Computed values

We ran r²SCAN on MgHfNiZn (F-43m, #216) and found that its lowest zone-center optical phonon frequency (negative if imaginary) is 117.4 1/cm, its total EPC strength λ is 0.375 and its electron MFP at 300 K is 6.123 nm.
We ran PET-MAD-S 1.6 (machine-learned potential) on Mg4LaY (F-43m, #216) (-3% biaxial strain parallel to (110)) and found that its lowest zone-center optical phonon frequency (negative if imaginary) is 83.24 1/cm.
When Zn3Ge (Pm-3m, #221) is calculated with HSE, the lowest zone-center optical phonon frequency (negative if imaginary) is 78.98 1/cm.
We ran DFT-LDA on KNbO3 (P4mm, #99) (-4.5% strain applied along the [001] axis) and found that its lowest zone-center optical phonon frequency (negative if imaginary) is -235.0 1/cm.
When D022 VAl3 (+1.6% axial strain along [100] at fixed cross-section) is calculated with MACE-MPA-0 (machine-learned potential), the lowest zone-center optical phonon frequency (negative if imaginary) is 188.9 1/cm.
We ran PET-MAD-S 1.6 (machine-learned potential) on In5GaP6 (P31m, #157) and found that its lowest zone-center optical phonon frequency (negative if imaginary) is 59.41 1/cm, its direction-averaged lattice contribution to the thermal conductivity at 300 K is 40.69 W m-1 K-1, its κL (⊥ c, 300 K) is 40.52 W m-1 K-1, its κL along the c axis at 300 K is 41.02 W m-1 K-1 and its isotropic average of the lattice thermal conductivity tensor at 300 K in the absence of isotopic disorder is 41.09 W m-1 K-1.
We ran rVV10 on GeBi2S4 (R-3m, #166) and found that its lowest zone-center optical phonon frequency (negative if imaginary) is -44.62 1/cm.
We ran MACE-MPA-0+D3(BJ) (machine-learned potential) on PbMnBr2I2 (C2/m) and found that its lowest zone-center optical phonon frequency (negative if imaginary) is 39.23 1/cm.